Calculated properties

Formula & Case & Theory & Remark & Decadic logarithm of the reactive sticking coefficient at 300 °C in the absence of blocking by the layer \\
\hline
reaction Ru(dmpd)2* → Ru(CH3C(CH)CHC(CH2)CH3)(dmpd)* + H* on Ru(10-15) precovered with 11.8 H per nm² & 1.69 nm² cell, dmpd: 2,4-dimethylpentadienyl & harmonic transition-state theory on r2SCAN+rVV10//rev-vdW-DF2 & the same calculation in rev-vdW-DF2 missed its lab check on clean surfaces' barriers; may be too fast, as any rise to the separated fragments isn't counted & 0.0 \\
reaction Ir(MeCp)(chd)* → Ir(cyclo[C(CH2)CHCHCHCH])(chd)* + H* on Ir(211) precovered with 7.7 O per nm² & 1.82 nm² cell, chd: 1,3-cyclohexadiene & harmonic transition-state theory on rev-vdW-DF2 & this method missed its lab check on clean surfaces' barriers; may be too fast, as any rise to the separated fragments isn't counted & 0.0 \\
the reaction CH3CH(CH3)OH* → CH3CH(CH3)O* + H* on Mo(110) precovered with 8.0 Cl per nm² & 1.12 nm² cell & harmonic transition-state theory on RPBE//rev-vdW-DF2 & any barrier to entering the layer is left out; may be too fast, as any rise to the separated fragments isn't counted & -18.5 \\